Simulation summary

When P on O's site in α-quartz SiO2 (space group P3221) (charge +1, spin 1, about C1 symmetry, nucleus: O with 2 Si at 1.62 to 1.63 Å, 2.87 Å from the atom with the most spin) is calculated with PBEsol on HSE06 geometries (remark: the ground state is unsure), the ¹⁷O hyperfine coupling (A_xx + A_yy + A_zz)/3 is -15.8 MHz, the anisotropic ¹⁷O hyperfine coupling constant b (A∥ = a + 2b) is -4.64 MHz, the ¹⁷O quadrupole coupling constant is -4.58 MHz and the ∫(ρ↑ − ρ↓) dV over the atom's Voronoi cell is 0.070 electrons. When a Ni dopant on a Hf site (Ni_{Hf}) in monoclinic hafnium oxide (charge -1, spin 1/2, about C1 symmetry, nucleus: O with 1 Ni at 1.86 Å and 2 Hf at 2.06 to 2.11 Å, 1.86 Å from the atom with the most spin) is calculated with r²SCAN on HSE06 geometries (remark: the ground state is unsure; in a test radical the isotropic part was over 25% off the all-electron value), the ¹⁷O hyperfine coupling (A_xx + A_yy + A_zz)/3 is -2.35 MHz and the anisotropic ¹⁷O hyperfine coupling constant b (A∥ = a + 2b) is 5.19 MHz.